First-principles data

crystal; theory; enthalpy of formation [eV/atom]
L21 Ni2NbAl; BEEF-vdW, with its ensemble's spread; -0.44